r²SCAN+rVV10 run on monoclinic TlAgCuBr₃ [P2₁/m] finished: electron DOS effective mass = 0.48 m0, electron effective density of states (Nc) at 300 K = 8.3e+18 per cm³, energy offset of the second conduction band from the first = 0.63 eV, m_h* = 5.4 m0, density of states effective mass of holes = 8.9 m0, 300 K effective density of valence-band states N_V = 6.6e+20 per cm³
r²SCAN run on trigonal Cs₃CaSn₂F₉ [P3̄m1] finished: electron DOS effective mass = 2.3 m0, electron effective density of states (Nc) at 300 K = 8.6e+19 per cm³, energy offset of the second conduction band from the first = 0.00 eV, m_h* = 1.0 m0, density of states effective mass of holes = 0.98 m0, 300 K effective density of valence-band states N_V = 2.4e+19 per cm³
r²SCAN run on trigonal Li₂PrIrH₈ [P3̄m1] finished: electron DOS effective mass = 1.3 m0, electron effective density of states (Nc) at 300 K = 3.9e+19 per cm³, energy offset of the second conduction band from the first = 1.29 eV, m_h* = 0.35 m0, density of states effective mass of holes = 0.68 m0, 300 K effective density of valence-band states N_V = 1.4e+19 per cm³
r²SCAN+rVV10 run on monoclinic Na₂TlPuBr₈ [P2/m] finished: electron DOS effective mass = 0.71 m0, electron effective density of states (Nc) at 300 K = 1.5e+19 per cm³, energy offset of the next same-spin conduction band = 0.57 eV, density of states effective mass of holes = 20 m0, 300 K effective density of valence-band states N_V = 2.2e+21 per cm³, separation of the two highest valence bands in the VBM spin channel = 0.10 eV
r²SCAN+rVV10 run on RbBeCl3 [C2/m] finished: electron DOS effective mass = 0.41 m0, electron effective density of states (Nc) at 300 K = 6.7e+18 per cm³, energy offset of the second conduction band from the first = 0.38 eV, m_h* = 5.3 m0, density of states effective mass of holes = 11 m0, 300 K effective density of valence-band states N_V = 9.8e+20 per cm³
r²SCAN+rVV10 run on monoclinic AgPuTeSe [C2/m] finished: electron DOS effective mass = 7.7 m0, electron effective density of states (Nc) at 300 K = 5.3e+20 per cm³, energy offset of the next same-spin conduction band = 0.02 eV, m_h* = 1.5 m0, density of states effective mass of holes = 1.9 m0, 300 K effective density of valence-band states N_V = 6.4e+19 per cm³
r²SCAN run on trigonal Ba₂(BO₃)Cl [P3̄m1] finished: electron DOS effective mass = 0.61 m0, electron effective density of states (Nc) at 300 K = 1.2e+19 per cm³, energy offset of the second conduction band from the first = 1.16 eV, m_h* = 1.9 m0, density of states effective mass of holes = 2.9 m0, 300 K effective density of valence-band states N_V = 1.2e+20 per cm³
r²SCAN run on orthorhombic KAuS₅ [Ibam] finished: electron DOS effective mass = 2.3 m0, electron effective density of states (Nc) at 300 K = 8.6e+19 per cm³, energy offset of the second conduction band from the first = 0.12 eV, m_h* = 2.8 m0, density of states effective mass of holes = 2.9 m0, 300 K effective density of valence-band states N_V = 1.2e+20 per cm³
r²SCAN+rVV10 run on 4H-PbI₂ finished: electron DOS effective mass = 0.49 m0, electron effective density of states (Nc) at 300 K = 8.7e+18 per cm³, energy offset of the second conduction band from the first = 0.00 eV, m_h* = 1.1 m0, density of states effective mass of holes = 1.0 m0, 300 K effective density of valence-band states N_V = 2.7e+19 per cm³
r²SCAN run on rhombohedral AgCrS₂ [R3̄m] finished: electron DOS effective mass = 2.1 m0, electron effective density of states (Nc) at 300 K = 7.9e+19 per cm³, energy offset of the next same-spin conduction band = 0.51 eV, m_h* = 1.6 m0, density of states effective mass of holes = 2.2 m0, 300 K effective density of valence-band states N_V = 8.4e+19 per cm³
r²SCAN+rVV10 run on antifluorite Rb₂O finished: electron DOS effective mass = 0.36 m0, electron effective density of states (Nc) at 300 K = 5.5e+18 per cm³, energy offset of the second conduction band from the first = 3.11 eV, m_h* = 4.1 m0, density of states effective mass of holes = 14 m0, 300 K effective density of valence-band states N_V = 1.3e+21 per cm³
r²SCAN+rVV10 run on monoclinic CsKAuSb [P2₁/m] finished: electron DOS effective mass = 0.52 m0, electron effective density of states (Nc) at 300 K = 9.4e+18 per cm³, energy offset of the second conduction band from the first = 0.69 eV, m_h* = 1.7 m0, density of states effective mass of holes = 1.8 m0, 300 K effective density of valence-band states N_V = 6.3e+19 per cm³
r²SCAN+rVV10 run on monoclinic In₅IBr₄ [C2/m] finished: electron DOS effective mass = 1.4 m0, electron effective density of states (Nc) at 300 K = 4.3e+19 per cm³, energy offset of the second conduction band from the first = 0.58 eV, m_h* = 0.34 m0, density of states effective mass of holes = 0.76 m0, 300 K effective density of valence-band states N_V = 1.6e+19 per cm³
r²SCAN+U run on Fr2KVF6 [R-3m] finished: electron DOS effective mass = 21 m0, electron effective density of states (Nc) at 300 K = 2.4e+21 per cm³, energy offset of the next same-spin conduction band = 2.11 eV, energy distance to the bottom of the conduction band of opposite spin = 1.23 eV, density of states effective mass of holes = 30 m0, 300 K effective density of valence-band states N_V = 4.1e+21 per cm³
r²SCAN run on HgPbP14 [Pnma] finished: electron DOS effective mass = 2.9 m0, electron effective density of states (Nc) at 300 K = 1.2e+20 per cm³, energy offset of the second conduction band from the first = 0.00 eV, m_h* = 1.2 m0, density of states effective mass of holes = 1.6 m0, 300 K effective density of valence-band states N_V = 5.2e+19 per cm³
r²SCAN run on Ca4Ta2O9 [P63/m] finished: electron DOS effective mass = 2.1 m0, electron effective density of states (Nc) at 300 K = 7.8e+19 per cm³, energy offset of the second conduction band from the first = 0.00 eV, m_h* = 5.3 m0, density of states effective mass of holes = 10 m0, 300 K effective density of valence-band states N_V = 8.2e+20 per cm³